Compound  Space group  System  Functional  Remark  Result  expt.
MgC2  P42/mnm, #136  (110) plane strained biaxially by +1.5%, remaining dimensions unchanged  DFT (r2SCAN)  -  CBM effective mass 0.44 m₀  -
GeS2  P42/nmc  -  MACE-MPA-0+D3(BJ) (machine-learned potential)  -  compression modulus 18 GPa  GeS2 (amorphous): bulk modulus = 13.5 GPa
Rb2TiWN4  I-4  +2% biaxial strain in the (001) plane  DFT (r2SCAN)  -  volume 19 Å³ per atom  -
Sb4Te3  R-3m, #166  +1.8% [11-20]/[0001] shear strain  DFT (r2SCAN)  -  strain energy 0.697 meV atom⁻¹; shear stress 0.368 GPa  -
TaTi2Si2C5  P3m1  -  hybrid DFT (HSE06)  without LO-TO splitting  highest phonon wavenumber at q = 0 (without LO–TO splitting) 793 cm^-1  -
Ni2PdPt2Co3  Pmmm, #47  +1.2% [001] uniaxial strain  rSCAN  -  magnetization M 1.1 μB/atom  -
1T-NbSe2  -  -1.2% [11-20] uniaxial strain  r2SCAN+rVV10  -  DOS near EF (about ±0.2 eV) 0.575 states/eV per atom; average Fermi velocity 4.725 10⁵ m/s; strain energy 1.185 meV atom⁻¹; uniaxial tensile stress (negative in compression) -1.497 GPa  -
C7H9NO2S  P1, #1  P = 1 GPa  SCAN+rVV10  doubtful  hole effective mass mh* harmonically averaged over directions 2.798 m₀  -
CrTa2  I4/mmm, #139  -  DFT (LDA)  -  theoretical band gap Eg 0.0 eV  -
RhMn3Ti4  P4/mmm, #123  -1.5% [110] uniaxial strain  DFT (r2SCAN)  -  strain averaged over the two transverse directions 0.522 %  -
GaMgF5  C2/c, #15  -  DFT-PBEsol  -  formation energy from the elements -3.0 eV atom⁻¹  -
C2H12N12O4  C2/c, #15  P = 2 GPa  TASK  -  CBM effective mass 7.46 m₀  -